DFT results

RPBE run on AuCuMn₂Sb₂ (Cm), +1% uniaxial deformation along [001] finished: DOS within ~0.4 eV of E_F = 0.269 states/eV per atom, maximum local spin moment = 4.391 Bohr magnetons
GGA-PBEsol run on ordered Cd₀.₅Zn₀.₅Sc₂O₄ (F-43m), using the CdZnIn₄O₈ cell parameters finished: static dielectric constant ε_0 = 22.2